DFT results

barium platinate (BaPtO3) (P63cm), temperature: 300
functional: Boltzmann equation in r2SCAN
r2SCAN BTE lattice thermal conductivity at 300 K, averaged over x, y and z: 9.17 W/(m K)
r2SCAN phonon thermal conductivity κph in the direction of poorest heat conduction at 300 K: 1.98 W/(m K)
ratio of the largest to the smallest principal lattice thermal conductivity at 300 K calculated with r2SCAN: 11.9
average frequency-normalised phonon broadening at 300 K at the r2SCAN level: 1.3 %
off-diagonal share of the lattice thermal conductivity at 300 K from r2SCAN Boltzmann transport: 3.44 %

KInSe (Pmn21), gap: HSE06, wavelength: 589, thickness: 500
functional: r2SCAN+rVV10 with independent particles and HSE06's gap
polarization anisotropy of the absorption onset: 0.54 eV
linear absorption coefficient at a wavelength of 589 nm: 5.52 per μm
maximum theoretical power conversion efficiency (PCE) of a solar absorber layer 500 nm thick: 26.6 %
IPA optical dielectric constant: 6.65

RbSnBi (P63mc)
functional: r2SCAN
ΔEf: -0.35 eV/atom

CuPd3O6 (Cmmm)
functional: r2SCAN+U
net magnetization: 0.00 Bohr magnetons per atom

TmY7Ac8O24 (P-1)
functional: r2SCAN
ΔEf: -3.76 eV/atom

lead chloride iodide (PbICl) (Pnma)
functional: rev-vdW-DF2
V/N: 30.2 A^3/atom

Sm6Ni15Sb10 (P63/m)
functional: r2SCAN+rVV10
K0: 123 GPa

2H-barium cobaltite (P63/mmc)
functional: r2SCAN
shear modulus: 34 GPa
Young's modulus: 93 GPa